First-principles data

Ca3In2P4 [Pnnm], at 300 K by DFT (r2SCAN) => lattice thermal conductivity (a) 1.5 W/(m K), lattice thermal conductivity (b) 1.4 W/(m K), lattice thermal conductivity (c) 2.8 W/(m K)